First-principles data

Mo3NbW4 (Cm, monoclinic) | r2SCAN meta-GGA | crystallographic density Dx: 14.46 g/cm³ | average nearest-neighbor distance: 2.739 angstrom | lattice parameter a: 5.485 angstrom | lattice parameter b: 8.984 angstrom | lattice parameter c: 5.519 angstrom | lattice parameter β (conventional cell): 109.5 deg
TaAlO4 (P2/c, monoclinic) | r2SCAN meta-GGA | crystallographic density Dx: 7.496 g/cm³ | average nearest-neighbor distance: 1.898 angstrom | lattice parameter a: 4.524 angstrom | lattice parameter b: 5.456 angstrom | lattice parameter c: 4.882 angstrom | lattice parameter β (conventional cell): 91.39 deg [expt.: TaAlO4 (alumotantite, Pbcn): density 7.47 g/cm³]
SnNb5 (Cmmm, orthorhombic) | r2SCAN meta-GGA | crystallographic density Dx: 8.717 g/cm³ | average nearest-neighbor distance: 2.845 angstrom | lattice parameter a: 4.624 angstrom | lattice parameter b: 13.80 angstrom | lattice parameter c: 3.483 angstrom | mean distance between the tin site and the 14 closest atoms: 3.093 angstrom
GaInB3P5 (Cm, monoclinic) | r2SCAN meta-GGA | crystallographic density Dx: 3.974 g/cm³ | average nearest-neighbor distance: 2.087 angstrom | lattice parameter a: 18.22 angstrom | lattice parameter b: 3.468 angstrom | lattice parameter c: 5.123 angstrom | lattice parameter β (conventional cell): 106.3 deg
RhNaRb2I2Br4 (C2/m, monoclinic) | r2SCAN meta-GGA | crystallographic density Dx: 4.076 g/cm³ | average nearest-neighbor distance: 2.782 angstrom | lattice parameter a: 13.14 angstrom | lattice parameter b: 7.673 angstrom | lattice parameter c: 7.182 angstrom | lattice parameter β (conventional cell): 101.6 deg
ordered In0.4Al0.6As (R-3m, rhombohedral) | r2SCAN meta-GGA | crystallographic density Dx: 5.655 g/cm³ | average nearest-neighbor distance: 2.674 angstrom | lattice parameter a: 3.841 angstrom | lattice parameter c: 47.25 angstrom | mean distance between the arsenic site and the 6 closest atoms: 2.723 angstrom
KRbCl2F2 (Cmcm, orthorhombic) | r2SCAN meta-GGA | crystallographic density Dx: 2.762 g/cm³ | average nearest-neighbor distance: 2.392 angstrom | lattice parameter a: 5.488 angstrom | lattice parameter b: 18.62 angstrom | lattice parameter c: 5.495 angstrom | Rb–neighbour distance averaged over the 5 closest atoms: 2.769 angstrom
PbSrNa2I6 (R3, rhombohedral) | r2SCAN meta-GGA | crystallographic density Dx: 4.351 g/cm³ | average nearest-neighbor distance: 3.195 angstrom | lattice parameter a: 8.108 angstrom | lattice parameter c: 22.17 angstrom | mean distance between the iodine site and the 4 closest atoms: 3.252 angstrom
ordered Bi2Te0.75S2.25 (Pm, monoclinic) | r2SCAN+D3(BJ) | crystallographic density Dx: 7.054 g/cm³ | average nearest-neighbor distance: 2.693 angstrom | lattice parameter a: 11.29 angstrom | lattice parameter b: 4.085 angstrom | lattice parameter c: 11.96 angstrom | lattice parameter β (conventional cell): 90.48 deg
Ta2AgBr12 (P-1) | r2SCAN+D3(BJ) (remark: doubtful: two programs disagree under rVV10) | crystallographic density Dx: 5.298 g/cm³
Zn3CaSeTeS2 (Pmm2, orthorhombic) | r2SCAN meta-GGA | crystallographic density Dx: 4.186 g/cm³ | average nearest-neighbor distance: 2.449 angstrom | lattice parameter a: 4.089 angstrom | lattice parameter b: 8.391 angstrom | lattice parameter c: 5.860 angstrom | mean distance between the calcium site and the 4 closest atoms: 2.764 angstrom
La4N3 (I4/mmm, tetragonal) | r2SCAN meta-GGA | crystallographic density Dx: 6.719 g/cm³ | average nearest-neighbor distance: 2.576 angstrom | lattice parameter a: 5.313 angstrom | lattice parameter c: 10.46 angstrom | first-shell ⟨d⟩ at the La site: 2.633 angstrom